DFT results

| compound | system | method | remark | result |
|---|---|---|---|---|
| freestanding HfO2 membrane with (100) faces and 6 cation layers, derived from the polar oIII polymorph (Pca2_1) | top and bottom surfaces each with 1 NH replacing oxygen per 25 Å² cell, polar direction c | one-shot HSE06 on r²SCAN+rVV10 orbitals and geometries | this method missed its lab check; sensitive to the arrangement of H; the k-mesh can miss a band edge | ionisation energy (from the bulk band edge, mean of both faces) 7.68 eV |
| free-standing Hf0.5Zr0.5O2 slab (parent phase: non-polar orthorhombic Pbcn, orientation: (111), cation layers: 2) | indexed with a = 4.9 Å, b = 5.7 Å, c = 5.2 Å, alternating Hf/Zr layers, no adsorbates | one-shot HSE06 on r²SCAN+rVV10 orbitals and geometries | not checked against measurements; the film left that phase as it relaxed, and what it became depends on the search; the k-mesh can miss a band edge | ionisation energy (mean of both faces) 7.94 eV; electron affinity (mean of both faces) 2.16 eV; calculated band gap (counting any surface states) 5.8 eV |
| freestanding ZrO2 membrane with (111) faces and 4 cation layers, derived from the polar oIII polymorph (Pca2_1) | [001] polar axis, 1×2 in-plane supercell, 1 extra O²⁻ on the positive surface and 1 missing from the negative surface per 92 Å² | one-shot HSE06 on r²SCAN+rVV10 orbitals and geometries | not checked against measurements; the k-mesh can miss a band edge | ionisation energy (polarization's positive face) 7.77 eV; ionisation energy (polarization's negative face) 7.53 eV; electron affinity (polarization's positive face) 2.64 eV; electron affinity (polarization's negative face) 2.40 eV; calculated band gap (counting any surface states) 5.1 eV |